the reaction CH3C(CH)OH* → CH3C(CH)O* + H* on Ru(10-15) / harmonic transition-state theory on r²SCAN+rVV10//rev-vdW-DF2 (remark: the same calculation in rev-vdW-DF2 missed its lab check on barriers) / log10 of the forward rate coefficient in s⁻¹ at 200 °C 9.4 / log10 of the forward rate coefficient in s⁻¹ at 300 °C 10.1 / log10 of the forward rate coefficient in s⁻¹ at 400 °C 10.6 / common logarithm of the rate constant of the back reaction in s⁻¹ per site, at 300 °C and unit coverages 2.0
SiH₃Br* → SiH₂Br* + H* on Mo(111) / harmonic transition-state theory on r²SCAN+rVV10//rev-vdW-DF2 (remark: the same calculation in rev-vdW-DF2 missed its lab check on barriers; it probably has a faster way to split) / log10 of the forward rate coefficient in s⁻¹ at 200 °C 12.7 / log10 of the forward rate coefficient in s⁻¹ at 300 °C 12.8 / log10 of the forward rate coefficient in s⁻¹ at 400 °C 12.8 / common logarithm of the rate constant of the back reaction in s⁻¹ per site, at 300 °C and unit coverages 6.0 / log10 γ at 300 °C, γ = reaction probability per gas-surface collision 0.0
the reaction NH3* + Cl* → NH2* + HCl* on Rh(211) / harmonic transition-state theory on r²SCAN+rVV10//rev-vdW-DF2 (remark: the same calculation in rev-vdW-DF2 missed its lab check on barriers; only an estimate, as no saddle converged; the slab's lower magnetic state isn't used; a reactant or product has no intact minimum) / log10 k_fwd (s⁻¹ per site, unit coverages) at 200 °C -6.8 / log10 k_fwd (s⁻¹ per site, unit coverages) at 300 °C -3.6 / log10 k_fwd (s⁻¹ per site, unit coverages) at 400 °C -1.3